Simulation summary

Li3Rh2H9 in P-3m1, #164 was studied in DFT-r2SCAN, where its calculated density equals 3.43 g cm⁻³, its E_compound − E_competing phases equals 2 meV/atom and its cohesive energy equals 2.98 eV atom⁻¹.